Calculations on the reaction Al(CH3)2(Cp)* → Al(CH3)(Cp)* + CH3* on Al-terminated NiAl(100) with rev-vdW-DF2 (remark: this method missed its lab check; an adsorbate's ring lies on the surface, and has nearly left its metal) yield an activation barrier from the adsorbed reactant of 0.49 eV.
Calculations on the reaction Ru(dmbd)(CO)3* → Ru(CH3C(CH)C(CH2)CH3)(CO)3* + H* on Ru(0001) precovered with 10.1 H per nm² (1.59 nm² cell, dmbd: 2,3-dimethylbutadiene) with rev-vdW-DF2 (remark: this method missed its lab check on clean surfaces' barriers; a ligand is bound by another atom than usual; the search may have missed a lower arrangement of the layer) yield an activation barrier from the adsorbed reactant of 0.66 eV.